compound & space group & case & theory & remark & result \\
\hline
electron-impact fragmentation of RuF3(NH2) gas into the anion RuF3⁻ and the cation NH2⁺ & - & - & r2SCAN-D4//ωB97X-D3(BJ) & not checked against measurements; a ground state's spin is unsure & thermochemical reaction threshold ΔE(0 K) 11.16 eV \\
surface reaction CH$_{3}$N(C)CH$_{2}$C* + O* ⟶ CH$_{3}$N(C)CHC* + OH* on the Ni(111) slab & - & - & RPBE//rev-vdW-DF2 & not checked against measurements & reaction energy for separately adsorbed reactants and products 0.25 eV \\
SiOCH, modeled as methylated amorphous SiO$_{2}$ with 2.8 Si-CH$_{3}$ and 1.4 OH per nm² & - & reaction C4H12NSi* + H2O → C4H13NOSi + H* at a full inhibitor layer of bis(dimethylamino)dimethylsilane (bound by SiMe2(NMe2)2 + H* → SiC4H12N* + C2H7N; 0.7 per nm²), cell footprint 1.45 nm² & r2SCAN+rVV10 & one patch of a glass that a learned potential made; the slab may have a lower form & H–O bond length of the newly formed bond in the product 0.96 Å \\
IrOBr$_{2}$⁻ + O dissociation channel of electron attachment to an isolated IrO$_{2}$Br$_{2}$ molecule & - & - & B2GP-PLYP-D3(BJ)//ωB97X-D3(BJ) & not checked against measurements; spin-contaminated & thermochemical reaction threshold ΔE(0 K) 0.46 eV \\
antiperovskite SnY$_{3}$C & - & at the r2SCAN equilibrium geometry & r2SCAN + spin-orbit coupling + Boltzmann transport with a constant relaxation time & the same calculation in r2SCAN missed its lab check on Hall coefficients for a constant mean free path & low-field Hall coefficient R$_{0}$ at T = 295 K -6.47 ×10⁻¹⁰ m³/C \\
bilayer van der Waals heterostructure of MoSe$_{2}$ on WSe$_{2}$ with parallel alignment and AbA BcB stacking order & - & sites labeled bottom to top, uppercase for anions, layers strained to the same lattice parameter, carriers induced equally by top and bottom gates, Fermi-Dirac occupations at 300 K, frozen geometry & rev-vdW-DF2 with spin-orbit coupling & not checked against measurements; rough if the carriers fill a light pocket & Fermi level measured upward from the valence band edge for a 2D hole concentration of 3×10¹³ cm⁻² -80 meV; Fermi level measured upward from the valence band edge for a 2D hole concentration of 1×10¹³ cm⁻² -41 meV; Fermi level measured upward from the valence band edge for a 2D hole concentration of 0.3×10¹³ cm⁻² 1 meV; Fermi energy measured from the conduction band edge at a sheet electron density of 0.3×10¹³ cm⁻² -50 meV; Fermi energy measured from the conduction band edge at a sheet electron density of 1×10¹³ cm⁻² -15 meV; Fermi energy measured from the conduction band edge at a sheet electron density of 3×10¹³ cm⁻² 25 meV \\
single Ru adatom on Cu(111) with 0.25 ML Bi substituted into the top layer & - & - & transition-state theory on PBEsol with r2SCAN+rVV10's prefactor & not checked against measurements; the adatom is metastable, as it's lower once it enters or rearranges the surface; functionals disagree on its spin; the added element's arrangement is assumed; the prefactor is assumed, and may be tenfold off & adatom-surface atom exchange rate per path at 25 °C 1.6e-05 s⁻¹; adatom-surface atom exchange rate per path at 100 °C 0.046 s⁻¹; adatom-surface atom exchange rate per path at 250 °C 400 s⁻¹; adatom-surface atom exchange rate per path at 400 °C 62000 s⁻¹ \\
bare Mo(110) surface & - & bis(diethylamino)silane adsorbed on a full inhibitor layer of aniline (bound by aniline → C6H6N* + ½ H2; 2.6 per nm²), cell footprint 1.54 nm² & optB88-vdW//r2SCAN+rVV10 & not checked against measurements & ΔE$_{ads}$ for the molecularly adsorbed state (negative = stable) -0.92 eV \\
oxidation of the Ge–H bond in the SiGe cluster model GeH(SiH$_{3}$)F–H by H$_{2}$O$_{2}$ in aqueous solution & - & 3 additional explicit water molecules, 1 M etchant, stepwise oxidation & ωB97M-V/C-PCM//B3LYP-D4 & this method missed its lab check; probably too high, as this functional overestimates saddles with a long O-O bond; ωB97M-V's barriers for Ge and SiGe are far above those from measured etch rates & effective activation Gibbs energy at 25 °C (maximum rise above the lowest preceding minimum, reactants included) 141.8 kJ mol⁻¹; log10 k (Eyring, per bond, k in s⁻¹, 25 °C, 1 M etchant) -12.1 \\
SiC & P63mc & Al on Si's site at the double Shockley stacking fault (6,2) on (0001), 4H polytype, Zhdanov numbers counted towards the Si face, charge -1 & HSE06 on r2SCAN geometries (VASP) & not checked against measurements; uncertain by about 0.01 eV from the potential step across the fault & segregation energy (on the site nearest the fault plane, negative if bound, from the bulk's hexagonal site, from the side of the polar fault on which the guest's energy is lower) 0.214 eV; segregation energy (on the lowest site near the fault, negative if bound, from the bulk's hexagonal site, from the side of the polar fault on which the guest's energy is lower) 0.072 eV \\
amorphous Al2O3 with 7.2 OH per nm² & - & reaction O-H* + Ru(tmm)(CO)3 → O-Ru(CO)3(tmm·H)* (Ru(tmm)(CO)3 = tricarbonyl(trimethylenemethane)ruthenium) at a full inhibitor layer of acetylacetone (enol) (bound by Hacac + OH* → C5H7O2* + H2O; 3.6 per nm²), 1.11 nm² cell & HSE06-D3(BJ)//r2SCAN+rVV10 & not checked against measurements; a surface atom is drawn up, over an unknown barrier; one patch of a glass that a learned potential made; the slab has a lower form & reaction energy to the adsorbed products, relative to the separated reactants 1.90 eV \\
SiClI⁻ + Br dissociation channel of electron attachment to an isolated SiClBrI molecule & - & - & B2GP-PLYP-D3(BJ)//ωB97X-D3(BJ) & not checked against measurements & thermochemical reaction threshold ΔE(0 K) 0.76 eV \\
layered hexagonal phase of Al$_{0.83}$Sc$_{0.17}$N with a lutetium cation fraction of 4.17%, constrained to stay flat & - & 0 GPa, Al$_{38}$Sc$_{8}$Lu$_{2}$N$_{48}$ quasirandom supercell, single configuration & DFT (PBEsol) & not checked against measurements & relative energy with respect to the wurtzite phase 110.2 meV per formula unit \\
superlattice of alternating (111) layers of perovskite SrTiO$_{3}$ and CaHfO$_{3}$ & - & 2 and 2 cation planes in turn, stress-free, space group R3, pseudocubic axes a ≤ b ≤ c, single domain at 0 K and fixed strain & DFT (PBEsol) & the same calculation in r2SCAN+rVV10 missed its lab check; the cell is polar, so this may be a frozen ferroelectric's response; omits the quantum motion that keeps real SrTiO3 non-polar & out-of-plane dielectric constant between fields of ±1 MV/cm 36.8; polarization induced by 1 MV/cm (normal to the layers, in the stiffer sense) 3.03 μC/cm²; energy density stored at 1 MV/cm (normal to the layers, in the stiffer sense) 1.48 J/cm³; polarization induced by 1 MV/cm (normal to the layers, in the softer sense) 3.31 μC/cm²; energy density stored at 1 MV/cm (normal to the layers, in the softer sense) 1.67 J/cm³ \\
a-Si:H supercell of composition H$_{12}$Si$_{108}$ (hydrogen atomic fraction 10%) & - & one H2 molecule, single-cell bottleneck, center-to-nearest-atom distance 2.23 Å in the pristine glass, closest approach 2.25 Å between H and Si, evaluated at the transition state & r2SCAN+rVV10 & a learned potential made the glass; for the intact gas, which may also react with the glass; the gas only turns or shifts at the saddle; the barrier is only a lower bound for its path & QTAIM charge of the molecule -0.14 e; intramolecular bond length 0.766 Å; max. atomic displ. (host atoms) 0.40 Å; deformation energy of the glass 0.30 eV \\
ZnGaInO$_{4}$ & P2/m & $\mathrm{Os_{Ga}}$, no cation disorder, net spin moment per supercell 1 μB in charge state +2 and 0 μB in charge state +1 & DD-r2SCAN & the spin is unsure; such values missed their lab check & Franck–Condon relaxation energy in charge state +2 after a vertical transition from charge state +1 0.97 eV; Huang–Rhys factor S for relaxation in charge state +2 from the geometry of charge state +1 22; effective phonon frequency ħΩ for charge state +2 in the +2/+1 configuration coordinate diagram 39 meV; Franck–Condon relaxation energy in charge state +1 after a vertical transition from charge state +2 0.98 eV; Huang–Rhys factor S for relaxation in charge state +1 from the geometry of charge state +2 23; effective phonon frequency ħΩ for charge state +1 in the +2/+1 configuration coordinate diagram 38 meV \\
cleavage of CH$_{2}$C(CH$_{2}$)NC(CH$_{2}$)N* into CH$_{2}$C(CH$_{2}$)N* and CH$_{2}$CN* on δ-Ni$_{2}$Si(100) terminated by Ni (axis convention b < a < c) & - & - & harmonic transition-state theory on RPBE//rev-vdW-DF2 & - & 200 °C forward rate constant, log10(k/s⁻¹) 4.1; 300 °C forward rate constant, log10(k/s⁻¹) 5.9; 400 °C forward rate constant, log10(k/s⁻¹) 7.1; common logarithm of the rate constant of the back reaction in s⁻¹ per site, at 300 °C and unit coverages -2.5 \\
gas-phase reaction GaH2(NH2) → GaH + NH3 & - & - & ωB97M-V//PBE0-D3(BJ) & not checked against measurements & enthalpy of reaction at 298 K 107.4 kJ mol⁻¹; Δ$_{r}$G (298 K, 1 bar) 69 kJ mol⁻¹; Δ$_{r}$G (500 K, 1 bar) 43 kJ mol⁻¹; Δ$_{r}$G (700 K, 1 bar) 19 kJ mol⁻¹ \\
gas-phase dissociation SiCl(NMe2)3 → SiCl(NMe2)2 + NMe2 & - & - & B2GP-PLYP-D3(BJ)//ωB97X-D3(BJ) & not checked against measurements & BDE(0 K) 4.19 eV \\
the product complex of the gas-phase protolysis Ta((CH3)3CN)(N(CH3)2)3 + HCl → Ta((CH3)3CN)(N(CH3)2)2Cl + HN(CH3)2 & - & singlet & PW6B95-D3(BJ)//ωB97X-D3(BJ) & not checked against measurements & H − H(separated reactants) at 298 K -153.6 kJ mol⁻¹ \\
As–Ba pair (neutral atoms, isolated) & - & lowest-energy electronic solution found, vs. two non-interacting atoms & scalar-relativistic PBE0 & not checked against measurements & interaction energy at a separation of 2.2 Å -0.265 eV; interaction energy at a separation of 2.4 Å -1.469 eV \\
CaPtGe & Pnma & r2SCAN structure, axes b < a < c & LAK + Boltzmann transport with a constant mean free path & not checked against measurements & orbital magnetoresistance with the field perpendicular to the current (three-axis average, field × mean free path = 100 T nm) 2.1 %; orbital magnetoresistance with the field perpendicular to the current (three-axis average, field × mean free path = 1000 T nm) 36 %; orbital Δρ$_{∥}$/ρ$_{0}$ averaged over three axes at Bℓ = 100 T·nm 0.78 %; orbital Δρ$_{∥}$/ρ$_{0}$ averaged over three axes at Bℓ = 1000 T·nm 17 % \\
rutile GeO2 & P42/mnm & vacancy of Ge, charge -2, spin 1, about Ci symmetry, nucleus: Ge with 6 O at 1.77 to 1.95 Å, 3.5 Å from the atom with the most spin, mean of 2 alike & r2SCAN on HSE06 geometries & the isotropic part lacks core polarization & a$_{iso}$(⁷³Ge) 1.08 MHz; ⁷³Ge dipolar hyperfine constant T (A∥ = a$_{iso}$ + 2T) -0.03 MHz \\
wurtzite GaN & P63mc & As on N's site next to interstitial Ga, charge +1 & r2SCAN meta-GGA & - & Bader partial charge q on one gallium atom lying 1.2 Å from the defect center 1.01 e; q$_{Bader}$(Ga) averaged over 2 atoms 2.2 Å from the defect center 1.44 e; q$_{Bader}$(N) averaged over 2 atoms 2.4 Å from the defect center -1.60 e; Bader partial charge q on one gallium atom lying 2.7 Å from the defect center 1.44 e; Bader partial charge q on one gallium atom lying 2.8 Å from the defect center 0.95 e; Bader partial charge q on one nitrogen atom lying 3.2 Å from the defect center -1.60 e \\
gas-phase reaction Al(C2H5)Br2 → Al(C2H5)Br + Br & - & - & optB88-vdW//PBE0-D3(BJ) & not checked against measurements & enthalpy of reaction at 298 K 402.5 kJ mol⁻¹ \\
Al doping on the Hf site in an amorphous HfO$_{2}$ capacitor stack with Pt(111) electrodes on both sides & - & amorphous HfO$_{2}$ region, 9.0 Å away from the last atomic plane of the electrode at interface 2, bonded to 7×O, 9.9×10¹³ cm⁻² & HSE06 hybrid DFT & one site in one model; the defect moves or rebonds away from this site; run without spin & q at E$_{F}$ of the electrode -1 e; number of electrons donated to the metal gate by the defect, Bader partitioning -0.42; Al–O bond length, the shortest bond of the Al atom 1.79 Å; Q$_{Bader}$(Al) 2.57 e \\
Sn_B–H_ad complex in free-standing monolayer h-BN & - & - & r2SCAN+rVV10 & such values missed their lab check & acceptor level (0/−1) above E$_{v}$ 4.31 eV; defect level ε(0/-1) with respect to the vacuum level -1.73 eV \\
slab of Ge(110) whose top-layer atoms are each capped with one H & - & etch step (*Ge)(*GeH)2GeF + HF(g) → (*Ge)(*GeH)GeF2 + *GeH2 (HF breaking the Ge-Ge chain bond), computational cell spanning 1.36 nm² in the surface plane & HSE06-D3(BJ)//r2SCAN+rVV10 with a ωB97M-V cluster correction & r2SCAN+rVV10 missed its lab check on barriers & intrinsic activation barrier (referenced to the adsorbed reactants) 2.27 eV; TS energy relative to isolated reactants 1.86 eV; reverse barrier 1.46 eV \\
gas-phase dissociative attachment (e + Sc(NCO)$_{3}$ → NCO + Sc(NCO)$_{2}$⁻) & - & - & B2GP-PLYP-D3(BJ)//ωB97X-D3(BJ) & not checked against measurements & thermochemical reaction threshold ΔE(0 K) 3.82 eV \\
β-Si$_{3}$N$_{4}$(0001) (NH$_{2}$: 6.0 nm⁻², NH: 6.0 nm⁻²) & - & band of the rock of NH2 bonded to Si (the higher in wavenumber of 2 such; one mode per cell) at the reacting site after the step N-H* + HfCp(NMe2)3 → N-Hf(C5H5)(NMe2)2* + HNMe2, cell covering 1.5 square nanometres & r2SCAN+rVV10 & such values missed their lab check in r2SCAN+rVV10; the product may have lower forms & vibrational frequency in the harmonic approximation 949 cm⁻¹; harmonic frequency with H replaced by D 742 cm⁻¹ \\
amorphous HfO2 with 6.7 OH per nm² & - & reaction HfCl4 → HfCl3* + Cl* at a full inhibitor layer of methanesulfonic acid (bound by MeSO3H + OH* → CH3SO3* + H2O; 4.2 per nm²), less one molecule per cell,, 1.19 nm² cell & ωB97M-V//r2SCAN+rVV10 & not checked against measurements; one patch of a glass that a learned potential made; the reference layer relaxed to a lower form & E$_{TS}$ relative to the separated reactants -0.65 eV; ΔE‡ (from the adsorbed state) 0.74 eV; E$_{TS}$(inhibited) − E$_{TS}$(uninhibited), each at its best site 1.90 eV \\
sinoite (Si$_{2}$N$_{2}$O) & - & $\mathrm{Ge_{Si}}$, charge -1, spin 1/2, about C1 symmetry, nucleus: Ge with 1 O at 1.89 Å and 3 N at 1.89 to 1.95 Å, part of the defect and with the most spin & DD-PBE0 on HSE06 geometries & this charge is never the stable one; the isotropic part lacks core polarization & a$_{iso}$(⁷³Ge) -774 MHz; ⁷³Ge dipolar hyperfine constant T (A∥ = a$_{iso}$ + 2T) -11.6 MHz \\